Computed values

Crystal	Symmetry	Case	Theory	Maximum host-atom displacement [Å]
La6NSe3S2	C2/m	neutral interstitial S, 36-atom supercell	r2SCAN	2.499
ZnIn2GeO6	R3	neutral He interstitial, 40-atom supercell	r2SCAN	0.171
Ba2H3I	P-3m1	neutral F interstitial, 24-atom cell	r2SCAN	2.344
CdRhF6	R-3	neutral O interstitial, 32-atom supercell	r2SCAN	1.031
WB2	R-3m	neutral O interstitial, 36-atom cell	r2SCAN	0.244
ordered In0.75Al0.25N	Pmn2_1	neutral vacancy on the N sublattice (site 2 of 4), 32-atom supercell	r2SCAN	0.156
Ba2BiTaO6	R-3	neutral O vacancy, 40-atom cell	r2SCAN	0.570
Zr5C3N2	R-3m	neutral H interstitial, 40-atom supercell	r2SCAN	0.099
EuBrI	Pnma	neutral interstitial I, 24-atom supercell	PBEsol	1.541
Sn2Si4C3Ge3	Pm	neutral Si-on-Sn antisite (next to 1 C), 24-atom cell	r2SCAN	0.283
Ca2Rh3NiGa4	P-4m2	neutral interstitial Ca, 30-atom supercell	r2SCAN	1.229
Ca4Cu	P-1	neutral B interstitial, 30-atom supercell	r2SCAN	0.702
Ca2Pt3NiSi4	P-4m2	neutral interstitial Si, 30-atom supercell	r2SCAN	1.986
InAlS3	C2/m	neutral interstitial Al, 30-atom supercell	r²SCAN+D3(BJ)	1.090
TbRuGa3	Pm-3m	neutral O interstitial, 30-atom supercell	PBEsol	0.447
LaIrZn11	P-1	neutral O interstitial, 26-atom supercell	r2SCAN	0.176
CrAsSe	P2_13	neutral H interstitial, 24-atom supercell	HSE06	0.103
Ti5Ru2C3	R-3m	neutral B interstitial, 40-atom supercell	r2SCAN	0.238
TlCdF2Cl	P4mm	neutral H interstitial, 30-atom supercell	r²SCAN+rVV10	1.409
Bi2InSb3Te9	P3m1	neutral F interstitial, 45-atom cell	r²SCAN+D3(BJ)	0.841
UV2O6	P-31m	neutral H interstitial, 27-atom supercell	PBEsol	0.197
K2CuP	Cmcm	neutral P-on-Cu antisite, 32-atom supercell	r2SCAN	0.454
TiSn3S6Se2	P-3m1	neutral Ti interstitial, 36-atom cell	rVV10	0.408
La2Co2GeSi	P4mm	neutral interstitial Si, 24-atom supercell	PBEsol	1.115